We ran r²SCAN with HSE06 band edges on a V_Ba center in tetragonal barium hafnium oxide Ba4Hf3O10 (space group I4/mmm, No. 139) (Wyckoff 4e, fractional coordinates (0, 0, 0.3), defect formation energy minimized over allowed chemical potentials) (remark: further charges may be stable) and found that its formation energy for E_F in the middle of the band gap is 0.45 eV. When a F_I center in rhombohedral BiI3 is calculated with r²SCAN+rVV10 with HSE06 band edges, the (0/2-) transition level above the valence band is 2.44 eV and the (0/2-) transition level below the conduction band is 0.64 eV.